We ran r2SCAN on CoY3C4 (Immm) and found that its formation energy per atom is -0.32 eV/atom.

We ran r²SCAN+rVV10 on CoLa2S (Cmcm) and found that its formation energy per atom is -1.18 eV/atom.

When Sr2Pt4GeSi3 (P-4m2) is calculated with r2SCAN, the formation energy per atom is -0.94 eV/atom.

We ran r2SCAN on ReCdO4F (C2/m) and found that its formation energy per atom is -1.83 eV/atom.

We ran r2SCAN on ScSe (P6_3/mmc) and found that its formation energy per atom is -1.83 eV/atom.

When In6Zn3Sr2 (P-62m) is calculated with r2SCAN, the formation energy per atom is -0.35 eV/atom.

When In3PdRh2 (P-3m1) is calculated with r2SCAN, the formation energy per atom is -0.51 eV/atom.

When VWSn (I4/mmm) is calculated with r2SCAN, the formation energy per atom is -0.01 eV/atom.